Calculated properties

compound  symmetry  functional  plasma frequency ωp [eV]  Fermi-surface rms average of vF [×10⁵ m/s]  resistivity–mean free path product (ρλ) [×10⁻¹⁶ Ω m²]  lowest plasma frequency ωp [eV]  maximum plasma frequency [eV]  resistivity × MFP along the best axis [×10⁻¹⁶ Ω m²]
Ba2Ag3ZnBi4  P-4m2  r2SCAN+rVV10  3.84  10.3  38.0  0.55  4.69  25.7